Computed values

crystal, symmetry, system, theory, remark, result
gaseous Ga(NCO)3, -, name: tris(isocyanato)gallium, G0W0@ωB97X-D3(BJ)//ωB97X-D3(BJ), -, "binding energy of occupied level 1, counted from the highest, with levels of like energy grouped 11.7 eV"
clean (0001) surface of β-Si₃N₄, -, "C atom (bonded to H and 2 C, and to Si of the surface) of intact adsorbed RuCp2, surface concentration Γ = 0.67 nm⁻²", r2SCAN on r2SCAN+rVV10 geometries, "the surface is metastable, as it has a lower form; partly dissociated, with a bond stretched by over 18%", "Q_Bader of C (ground state) -0.64 e; net Bader charge of the core-ionized carbon atom, core-hole charge included -1.34 e; ΔN_Bader of the adsorbate (core-hole state minus ground state, overestimates charge transfer) 0.36"
amorphous In-Ga mixed oxide with a molar In-to-Ga ratio of 1:5, -, "O atom (neighbours Ga at 1.88 Å (which has 5 O), Ga at 1.88 Å (4 O), Ga at 2.06 Å (5 O)), quenched, defect-free, sample ID 5, 1 eV broadening applied, energy calibrant: measured ZnO peak", LAK with a full core hole on r2SCAN geometries, such values missed their lab check; a learned potential made the glass, "oxygen K-edge XAS onset (0.25 Mb cross-section threshold) 532.61 eV; O K-edge XAS centroid (528–548 eV) 539.09 eV; E_peak (O K-edge XAS, peak 1 of 3) 534.1 eV; O K-edge absorption peak energy (2nd of 3 peaks) 540.5 eV; oxygen K-edge NEXAFS peak position (3rd peak out of 3) 544.8 eV"
diamond cubic Si, Fd-3m, "Bi on Si's site next to Sb on Si's site, net spin 0 μB at charge +2 and 1 μB at charge +1", DD-r2SCAN, the pair isn't bound at some charges; such values missed their lab check, "vertical transition energy for radiative electron capture, initial charge state +2 0.39 eV; vertical excitation energy from the defect level to the CBM, initial charge state +1 0.45 eV; vertical transition energy for radiative hole capture, initial charge state +1 0.70 eV; E_abs for hole photoemission to the valence band from q = +2 (vertical) 0.76 eV"
"OH-covered monoclinic HfO₂(-111) (2.3 terminal OH nm⁻², 2.3 bridging OH nm⁻²)", -, "band of the bend of OH bonded to two Hf (the highest in wavenumber of 3 such; one mode per cell) at the reacting site after the step O-H* + HfBr4 → O-HfBr3* + HBr, 1.3 nm² surface cell", r2SCAN+rVV10, such values missed their lab check in r2SCAN+rVV10; the product may have lower forms, harmonic normal-mode frequency 1088 cm^-1; harmonic frequency ω of the deuterated analog (D for H) 789 cm^-1
amorphous In-Ga-Zn oxide (In:Ga:Zn = 2:3:1), -, "Zn atom (bonded to 4 O at 1.98 to 2.03 Å), defect-free, quenched sample 5", r2SCAN meta-GGA, "such values missed their lab check; a learned potential made the glass; the sign means little, as η is near 1", ⁶⁷Zn quadrupolar coupling constant C_Q 13.5 MHz; asymmetry parameter of the nuclear quadrupole interaction 0.94
α-cristobalite SiO₂(101) surface with 4.9 single silanol groups per nm², -, "band of the Si-O stretch of OH bonded to Si (mixed with the bend of OH bonded to Si; motion of the slab's own bonds; 8 modes per cell) at the reacting site before the step O-H* + SiMe3Cl → O-SiMe2Cl* + CH4, 1.6 nm² surface cell", rev-vdW-DF2, not checked against measurements, surface-normal component of the infrared intensity per cell 530 km/mol
a-InGaZnO (In:Ga:Zn = 1:4:1), -, "Ga atom (bonded to 5 O at 1.89 to 2.08 Å), pristine structure from quench run 6", r2SCAN meta-GGA, "such values missed their lab check; a learned potential made the glass; the sign means little, as η is near 1", gallium-71 quadrupolar coupling C_Q 10.1 MHz; asymmetry parameter of the nuclear quadrupole interaction 0.97